Simulation summary

DD-RSH-CAM run on CaF2 in Fm-3m, La on Ca's site (remark: this charge state isn't settled) finished: d_min(La–F), q = 0 = 2.43 Å, La displacement from the ideal lattice site, charge state 0 = 0.13 Å, d_min(La–F), q = -1 = 2.39 Å, La displacement from the ideal lattice site, charge state -1 = 0.21 Å, d_min(La–F), q = -2 = 2.39 Å, La displacement from the ideal lattice site, charge state -2 = 0.26 Å